DFT results

Within transition-state theory with Eckart tunneling on r2SCAN-D4//ωB97X-D3(BJ), the gas-phase oxygen atom transfer (OAT) reaction of Pt(CH3)2(CO) with N2O forming PtO(CH3)2(CO) and N2 (remark: the same calculation in ωB97M-V missed its lab check on rates; a lower saddle may exist; a far lower saddle may exist) is found to have a log10(k∞/cm³ molecule⁻¹ s⁻¹) at 100 °C of -30.3, a log10(k∞/cm³ molecule⁻¹ s⁻¹) at 200 °C of -26.6, a log10(k∞/cm³ molecule⁻¹ s⁻¹) at 300 °C of -24.2 and a log10(k∞/cm³ molecule⁻¹ s⁻¹) at 400 °C of -22.4.